| crystal | system | theory | remark | silicon–silicon distance in the transition structure (bond being broken) [angstrom] | total net Bader charge of the adsorbed species in the TS geometry [e] | ZPE correction to Ea,fwd [eV] |
|---|---|---|---|---|---|---|
| reaction Si2H6* → 2 SiH3* on Ni-terminated δ-Ni2Si(100) (axes b < a < c) precovered with 2.9 PF3 per nm² | slab area 1.05 × 10⁻¹⁴ cm² per cell | rev-vdW-DF2 | the barrier may be too high, as the path starts above the reactants' lowest state; the saddle has no imaginary mode on a rigid slab; the layer rearranges into a higher form than its reference, and a lower one may exist; the barrier may be too low, as DFT didn't follow the whole path; an earlier saddle may be higher | 3.28 | 0.25 | 0.02 |